Calculated properties

With PBEsol on HSE06 geometries, we obtain for an O vacancy with added 2 F (charge 0; 1.8 Å into the amorphous Al2O3 from the interface; nearest its centre are F at 1.1 Å, F at 1.6 Å and Al at 2.0 Å) in a stack of amorphous SiO₂ capped with amorphous Al₂O₃ (remark: atoms' shifts narrowly missed their lab check; one small model of the interface; includes a wider rearrangement of the stack) a defect-induced initial-state ΔEB(Al 2p) for one atom at a distance of 2.0 Å from the defect center of 0.41 eV, a defect-induced initial-state ΔEB(Al 2p) for one atom at a distance of 2.2 Å from the defect center of 0.65 eV, an initial-state O 1s core-level shift (CLS) in binding energy due to the defect for a single atom at 2.5 Å from its centre (lower in value of 2 inequivalent sites there) of 0.18 eV, a defect-induced O 1s core-level binding energy shift (initial-state approximation, mean of 2 atoms at 2.5 Å from the defect centre, higher-valued of 2 groups there) of 0.36 eV, a defect-induced initial-state ΔEB(Al 2p) for one atom at a distance of 2.6 Å from the defect center of -0.08 eV and a defect-induced initial-state ΔEB(O 1s) for one atom at a distance of 2.9 Å from the defect center of 0.43 eV.
Calculations on an O vacancy with added S (charge +6; 0.3 Å into the amorphous InGa3Zn2O8 from the interface; nearest its centre are S at 0.0 Å, O at 1.5 Å and O at 1.6 Å) in a stack of amorphous InGa₃Zn₂O₈ capped with amorphous Al₂O₃ with PBEsol on HSE06 geometries (remark: atoms' shifts narrowly missed their lab check; one small model of the interface; includes a wider rearrangement of the stack; an unsure alignment; atoms move off their sites; the passivant doesn't stay bonded at the defect) yield a defect-induced initial-state ΔEB(Al 2p) for one atom at a distance of 3.0 Å from the defect center of 0.76 eV, a defect-induced initial-state ΔEB(O 1s) for one atom at a distance of 3.2 Å from the defect center of 0.36 eV, a defect-induced initial-state ΔEB(Zn 2p) for one atom at a distance of 3.2 Å from the defect center of 1.20 eV, a defect-induced initial-state ΔEB(O 1s) for one atom at a distance of 3.3 Å from the defect center of 0.91 eV, an initial-state O 1s core-level shift (CLS) in binding energy due to the defect for a single atom at 3.4 Å from its centre (lower in value of 2 inequivalent sites there) of 1.22 eV and a defect-induced O 1s core-level binding energy shift (initial-state approximation, single atom at 3.4 Å from the defect centre, higher-valued of 2 groups there) of 1.57 eV.